DFT results

Task: estimate the HSE result for the Mg-C pair (Mg_Al–C_O) in alpha-alumina in R3̄c (charge -1, spin 1, about C1 symmetry, nucleus: Al with 5 O at 1.85 to 1.99 Å and 1 C at 2.07 Å, 2.07 Å from the atom with the most spin) (remark: the isotropic part lacks core polarization).
Answer: isotropic ²⁷Al hyperfine coupling a 38.4 MHz and axial ²⁷Al hyperfine coupling b (A∥ = a + 2b) 6.27 MHz

Q: What does HSE give for the Mg-Be pair (Mg_Al–Be_Al) in wurtzite aluminum nitride (charge 0, spin 1, about C1 symmetry, nucleus: Al with 4 N at 1.83 to 1.89 Å, 1.89 Å from the atom with the most spin) (remark: the isotropic part lacks core polarization)?
A: The isotropic ²⁷Al hyperfine coupling a is -13.3 MHz and the axial ²⁷Al hyperfine coupling b (A∥ = a + 2b) is 0.39 MHz.